DFT results

Task: estimate the rev-vdW-DF2 on r²SCAN+rVV10 geometries result for one Ag atom on suspended single-layer 1T-TiS2 with a closest-spaced pair of V_S, one per face (remark: not checked against measurements; the empty opening is metastable).
Answer: barrier to pass through the sheet from where it lands 1.08 eV

Task: estimate the r²SCAN result for interstitial Al in wurtzite AlN [P63mc] (charge -1).
Answer: Bader charge of N (mean over 2 atoms 4.0 Å from the defect's centre) -2.40 e and Bader charge of N (one atom 4.2 Å from the defect's centre) -2.39 e

Q: What does optB88-vdW//rev-vdW-DF2 give for RhCl(PF3)* → RhCl* + PF3* on Rh(111) precovered with 6.0 O atoms/nm² (lateral cell area: 1.01 nm²) (remark: this method puts whole depositions too far uphill)?
A: The reaction energy (each species adsorbed separately) is -0.45 eV.

Task: estimate the r²SCAN result for an interstitial O2 molecule in amorphous InGaZnO4 of low density (5.24 g/cm³) (at a site beside a void where it rests at charge 0 as a triplet O2 molecule, with O bonded to no metal, and O bonded to no metal) (remark: a learned potential made the glass; not checked against measurements, and a related check on crystals missed; one site in one model; in a larger cell the conduction band may take its electrons; includes a lasting rearrangement of the glass).
Answer: transition level below conduction band (0/-2) 0.02 eV

Q: What does HSE06-D3(BJ)//r²SCAN+rVV10 give for the etch step (*Si)Ge(OH)3 + HF(g) → *SiH + GeF(OH)3(g) (HF breaking the last Ge-Si back bond) on H/Si(111) at a coverage of one H on every top-layer Si atom (1.15 nm² slab model) (remark: its k-points omit Γ, so the gap may be too wide)?
A: The lowest unoccupied level of the slab (after the step, with any gaseous product gone, relative to vacuum) is -3.42 eV.

Task: estimate the r²SCAN+rVV10 result for a free-standing (011) film of 12 cation layers cut from monoclinic (P21/c) HfO2 (bare) (remark: not checked against measurements).
Answer: surface energy (mean of both faces) 1.99 J/m2, energy relative to the bulk monoclinic (P21/c) phase 384.8 meV per cation and magnitude of the difference between its faces' vacuum levels 0.00 eV

Task: estimate the optB88-vdW on rev-vdW-DF2 geometries result for an ordered monolayer of the alkyne C8H6 (R-C≡CH → RCC* + ½ H2, R = phenyl) on Cu(111) (clean surface) (3.64 molecules per square nanometre, with 1 in the computational cell) (remark: this kind of calculation missed its lab check; such changes were mostly too negative; noisy by about 0.05 eV).
Answer: change in work function on coating -1.50 eV

Q: What does PBEsol ΔSCF on r²SCAN+rVV10 geometries give for a Cl atom (bonded to 3 Ru of the surface) of reacted SiH2Cl2 (split into ClHSi (on O and Ru), H (on Ru) and Cl (on Ru)) on Ru(0001), with a quarter layer of O in hcp hollows (2×2) (coverage 0.99 per nm²) (remark: not checked against measurements; other products may be lower)?
A: The core-level Cl 2p3/2 binding-energy shift (relative to Cl bonded to Si in gaseous SiH2Cl2, after adding the adsorbate-free surface's work function) is -2.47 eV.

Task: estimate the r²SCAN result for phosphorus incorporated on the silicon sublattice neighboring boron incorporated on the silicon sublattice (P_Si–B_Si) in low quartz (silicon dioxide) (C1 geometry, q = +1).
Answer: mean distance from P to 4 O neighbours (for the defect's P) 1.534 Å, mean distance from B to 3 O neighbours (for the defect's B) 1.440 Å and net spin moment 1 μB

Q: What does LDA give for Al-substituted rutile TiO2 with interstitial hydrogen (8-f.u. supercell, 1 Al_Ti, 1 H_i) (minimum-energy arrangement among those tried, (001) film, biaxial in-plane strain = 0%, P1, ideal rutile coordinate system with a ≤ b) (remark: not checked against measurements)?
A: The lattice constant a is 4.464 Å, the lattice constant b is 4.615 Å, the lattice constant c is 2.913 Å, the volume per formula unit is 30.01 Å³ and the largest deviation of a cell angle from 90° is 0.7 degrees.

Q: What does ωB97M-V//ωB97X-D3(BJ) give for gaseous GaMe2(OH2) (name: aquadimethylgallium)?
A: The change in the cation's energy on relaxing from the neutral's geometry is -1.37 eV and the change in the anion's energy on relaxing from the neutral's geometry (the anion is in loosely held pieces) is -0.81 eV.

Task: estimate the LDA on r²SCAN+rVV10 geometries result for a substrate-free film with 6 layers of cations cut parallel to (100) from a theta-phase Al2O3 crystal (C2/m) (indexed using lattice parameters 11.8, 2.9 and 5.6 Å, 2×1 simulation cell, 2 H2O per 33 Å² added to each of the two surfaces) (remark: not checked against measurements; sensitive to the arrangement of H).
Answer: magnitude of the difference between its faces' vacuum levels 0.00 eV